compound  space group  method  single-crystal elastic constant C46 [GPa]
Pb2PdCl6  P21/c  r2SCAN+rVV10  3.2